First-principles data

LDA run on α-AgSbS2 (C2/c, no. 15), starting from the C2 structure finished: ΔE relative to C2/c = 0.000 meV per atom
optPBE-vdW run on AuNiS2 (P63/mmc) (remark: doubtful: it includes the strain energy of another functional's geometry) finished: ΔE relative to C2/c = -25.85 meV per atom
WC run on Ti2BiNaO6 (C2/m, no. 12) (remark: doubtful: it includes the strain energy of another functional's geometry) finished: ΔE relative to C2/c = -5.72 meV per atom
HSE06+D3(BJ) run on AsS (P63mc, no. 186) (remark: doubtful: it includes the strain energy of another functional's geometry) finished: ΔE relative to C2/c = 684.7 meV per atom
r2SCAN run on Sb2O5 (Pbam, no. 55) finished: ΔE relative to C2/c = 64.96 meV per atom
SCAN+rVV10 run on AlKTe2 (Cccm, no. 66) finished: ΔE relative to C2/c = 31.59 meV per atom
SevenNet-l3i5 (machine-learned potential) run on GaAg2Au2 (P4/mbm, no. 127) finished: ΔE relative to C2/c = 34.98 meV per atom